Calculated properties

According to DFT (r2SCAN), CaCu2In5 (space group Immm) has a principal EFG component V_zz at the Ca site of 1.08 ×10²¹ V/m², an EFG asymmetry (Ca) of 0.29, an absolute value of the nuclear quadrupole coupling constant of calcium of 1.07 MHz, a maximum calcium nuclear quadrupole resonance (NQR) frequency of 0.227 MHz, a principal EFG component V_zz at the Cu site of 1.23 ×10²¹ V/m² and an EFG asymmetry (Cu) of 0.47.

According to r2SCAN shifted to the HSE06 gap, PbZn2(BO3)2 (space group Pccn) has a long-wavelength index of refraction of 1.76, a clamped-ion dielectric permittivity ε(∞) of 3.11, a refractive index at 589 nm of 1.79, a long-wavelength birefringence of 0.050, a double refraction for 589 nm light of 0.052 and a V-number of 40.

At the r2SCAN shifted to the HSE06 gap level, novgorodovaite (Ca2(C2O4)Cl2·2H2O) shows a lowest photon energy with direct absorption coefficient α_dir ≥ 1 μm⁻¹ of 5.40 eV, a computed excess of the optical onset over the energy gap of 0.14 eV, a lowest photon energy with direct absorption coefficient α_dir ≥ 10 μm⁻¹ of 6.26 eV, a direct-transition absorption coefficient α(589 nm) of 0.00 per μm and an ideal solar conversion efficiency of a 0.5 micron thick PV cell without phonon-assisted absorption of 0.0 %.

According to DFT (r2SCAN), Ca2C (space group P4/mmm) has an elastic constant C11 of 67.6 GPa, an elastic constant C12 of 6.6 GPa, an elastic constant C13 of 11.6 GPa, an elastic constant C33 of 63.0 GPa, an elastic constant C44 of 14.7 GPa and an elastic constant C66 of 13.3 GPa.